Calculated properties

r2SCAN-D4//ωB97X-D3(BJ) predicts that the gas-phase protolysis Ru(EtCp)(dmpd) + HCl → Ru(EtCp)Cl + Hdmpd (Hdmpd: 2,4-dimethyl-1,3-pentadiene, dmpd: 2,4-dimethylpentadienyl) (remark: the same calculation in ωB97M-V missed its lab check on activation energies) has a 298 K enthalpy of the transition structure for elementary step 1 of 2 on the singlet PES relative to infinitely separated reactants of 4.8 kJ mol⁻¹.
rev-vdW-DF2//r2SCAN+rVV10 gives the reaction N-SiH(NMe2)2* + H → N-Si(NMe2)2* + H2 (hydrogen abstraction by a radical; following N-H* + SiH(NMe2)3 → N-SiH(NMe2)2* + HNMe2; the grafted Si is bonded to one NH of the surface) on β-Si3N4(0001) with 6.0 NH2 and 6.0 NH per nm² (1.50 nm² cell) (remark: not checked against measurements; no saddle was found) an overall energy barrier including desorption (largest rise from any state to a later one) of 0.05 eV.
r²SCAN predicts that a Zn atom (neighbours O at 1.91, 1.92 and 1.98 Å; H at 1.75 Å; nearest metal Zn at 3.09 Å; 1.75 Å from the defect) at interstitial H (charge 0; as H on metal; nearest metals Zn at 1.7 Å, Zn at 1.8 Å, Ga at 3.1 Å, Zn at 3.4 Å and Ga at 3.6 Å) in a-InGaZnO4 (low density, 5.53 g/cc) (remark: a learned potential made the glass; the structure isn't a minimum in HSE06; the isotropic part lacks core polarization; this form is never the stable one in HSE06) has a ⁶⁷Zn isotropic hyperfine parameter A_iso of -25.8 MHz, a smallest-magnitude principal value of the ⁶⁷Zn hyperfine tensor of -8.9 MHz, a principal ⁶⁷Zn hyperfine coupling constant of intermediate magnitude of -28.5 MHz and a largest-magnitude principal component of the zinc-67 hyperfine interaction of -39.9 MHz.
LC-ωPBE-D3(BJ)/SMD//B3LYP-D4 gives the aqueous cleavage of the Sn-O bond of Sn(OH)3-OGa(OH)2(H2O) (a cluster model of an oxide of In, Ga, Zn or Sn, such as IGZO or ITO) by F⁻ (3 further explicit waters, etchant at 1 mol/L, a path on which the metal first binds the new group) (remark: this method missed its lab check; the metal has fewer neighbors than in many solids, so may react far more easily than its film; the metal may hold too few waters; ωB97M-V's barriers on metals are below measured ones; forms with a further bridge, which can be much lower, were left out) a Δ‡G at 25 °C (greatest increase from the reactants or any preceding local minimum) of 47.3 kJ mol⁻¹ and a decadic logarithm of the Eyring–Polanyi rate per bond in s⁻¹ at 25 °C with etchant at 1 mol dm⁻³ of 4.5.